Calculated properties

Experiment gives unstrained AgI (sphalerite, F-43m) a refractive index of 2.22 (at 589 nm). Experiment gives unstrained AgI (zincblende, F-43m) an electronic permittivity of 4.9. We ran PBE on zinc blende silver monoiodide (+3% (001) biaxial strain, out-of-plane dimension fixed) and found that its frequency of the lowest Γ-point optical mode (negative values denote imaginary frequencies) is 72.74 cm-1, its average ε∞ is 4.937 and its mean long-wavelength refractive index is 2.222. We ran PET-OMAD-S (machine-learned potential) on Cu₂ZnPbS₄ (I4̄2m) and found that its frequency of the lowest Γ-point optical mode (negative values denote imaginary frequencies) is 69.94 cm-1. We ran PBE on HgZnTe₂ (P3m1) (lattice parameters set to CdZnTe₂ values) and found that its frequency of the lowest Γ-point optical mode (negative values denote imaginary frequencies) is 22.82 cm-1. We ran MACE-MPA-0 (machine-learned potential) on Cd₆S₅Se (Cm) and found that its frequency of the lowest Γ-point optical mode (negative values denote imaginary frequencies) is 36.96 cm-1. When WMoN₂ (Cc) is calculated with MACE-MPA-0 (machine-learned potential) (remark: doubtful), the frequency of the lowest Γ-point optical mode (negative values denote imaginary frequencies) is 71.88 cm-1. When SiGe (P6̄m2) ((101̄0) plane strained biaxially by -1%) is calculated with PBE, the frequency of the lowest Γ-point optical mode (negative values denote imaginary frequencies) is 66.47 cm-1. We ran vdW-DF-C09 on RuNiBi₂ (P3̄m1) and found that its frequency of the lowest Γ-point optical mode (negative values denote imaginary frequencies) is 109.8 cm-1. We ran LDA on magnesium metasilicate (C2/m) (+3% (100) biaxial strain, out-of-plane dimension fixed) and found that its frequency of the lowest Γ-point optical mode (negative values denote imaginary frequencies) is 157.1 cm-1. When rock salt titanium(III) nitride (ε_[001] = +0.5%, uniaxial) is calculated with PET-OMat-S (machine-learned potential), the frequency of the lowest Γ-point optical mode (negative values denote imaginary frequencies) is 472.4 cm-1. We ran PBE on Pb₂SSe (Pmmn) and found that its frequency of the lowest Γ-point optical mode (negative values denote imaginary frequencies) is -31.63 cm-1. We ran PBEsol on zinc blende aluminium nitride ((111) plane strained biaxially by -1%) and found that its frequency of the lowest Γ-point optical mode (negative values denote imaginary frequencies) is 662.1 cm-1. We ran PET-OMAD-S (machine-learned potential) on TiSi (Cmmm) (-3% uniaxial strain along [001]) and found that its frequency of the lowest Γ-point optical mode (negative values denote imaginary frequencies) is 196.2 cm-1. When AgAl3 (Pm-3m) is calculated with EAM (force field), the frequency of the lowest Γ-point optical mode (negative values denote imaginary frequencies) is 133.4 cm-1. We ran PBEsol on InGaSb2 (P3m1) (-1% biaxial strain in the (0001) plane) and found that its frequency of the lowest Γ-point optical mode (negative values denote imaginary frequencies) is 29.43 cm-1. We ran LDA on fluorite-type CoSi2 (Fm-3m) (+2% uniaxial strain along [111]) and found that its frequency of the lowest Γ-point optical mode (negative values denote imaginary frequencies) is 331.7 cm-1. When K₂GaBO₄ (F4̄3m) is calculated with r2SCAN, the frequency of the lowest Γ-point optical mode (negative values denote imaginary frequencies) is -209.3 cm-1. We ran PBE on ferroelectric lithium metaniobate (R3c) (ε_[112̄0] = +0.8%, uniaxial) and found that its frequency of the lowest Γ-point optical mode (negative values denote imaginary frequencies) is 141.0 cm-1. We ran PBEsol+D3(BJ)-ATM on zinc monoselenide (P4/nmm) ((001) plane strained biaxially by -3%) and found that its frequency of the lowest Γ-point optical mode (negative values denote imaginary frequencies) is 88.23 cm-1. We ran MACE-MPA-0 (machine-learned potential) on LaRh3B (Pm-3m) (+1.5% uniaxial strain along [001]) and found that its frequency of the lowest Γ-point optical mode (negative values denote imaginary frequencies) is 93.97 cm-1. When MoPt (P6̄m2) is calculated with PET-OMat-S (machine-learned potential), the frequency of the lowest Γ-point optical mode (negative values denote imaginary frequencies) is 142.6 cm-1. We ran PBEsol on InGaN2 (R-3m) and found that its frequency of the lowest Γ-point optical mode (negative values denote imaginary frequencies) is 127.1 cm-1. When Ge2CdZnO4 (Pm) is calculated with MACE-MPA-0 (machine-learned potential), the frequency of the lowest Γ-point optical mode (negative values denote imaginary frequencies) is -71.42 cm-1. When MgBe2P2 (P-3m1) is calculated with PBEsol, the frequency of the lowest Γ-point optical mode (negative values denote imaginary frequencies) is 161.9 cm-1. When Ta3Mo3C4Si2 (P-3m1) is calculated with SevenNet-l3i5 (machine-learned potential), the frequency of the lowest Γ-point optical mode (negative values denote imaginary frequencies) is 16.62 cm-1. We ran MACE-MPA-0 (machine-learned potential) on V₅Mn₅Si₆ (P31m) (remark: not the ground state) and found that its frequency of the lowest Γ-point optical mode (negative values denote imaginary frequencies) is 107.9 cm-1. We ran optB88-vdW on 2H-tungsten(IV) selenide (P6₃/mmc) and found that its frequency of the lowest Γ-point optical mode (negative values denote imaginary frequencies) is 22.74 cm-1. We ran CHGNet 0.3.0 (machine-learned potential) on an atomically thin sheet of tantalum(IV) telluride (+4.5% in-plane biaxial strain) and found that its frequency of the lowest Γ-point optical mode (negative values denote imaginary frequencies) is 65.90 cm-1. When Sr2LaNbO6 (P4/mmm) is calculated with SevenNet-0 (machine-learned potential), the frequency of the lowest Γ-point optical mode (negative values denote imaginary frequencies) is -279.1 cm-1. When cubic indium mononitride ((001) plane strained biaxially by -3%) is calculated with PBEsol, the frequency of the lowest Γ-point optical mode (negative values denote imaginary frequencies) is 458.4 cm-1. We ran r²SCAN+rVV10 on cupric selenide (P4/nmm) (ε_[110] = +0.8%, uniaxial) and found that its frequency of the lowest Γ-point optical mode (negative values denote imaginary frequencies) is 106.9 cm-1. We ran PBEsol on tetragonal WSi2 (I4/mmm) (-1.5% biaxial strain in the (001) plane) and found that its frequency of the lowest Γ-point optical mode (negative values denote imaginary frequencies) is 279.3 cm-1. When BaSrZr₂O₆ (Amm2) is calculated with rigid-ion Morse (force field) (remark: doubtful), the frequency of the lowest Γ-point optical mode (negative values denote imaginary frequencies) is 75.81 cm-1.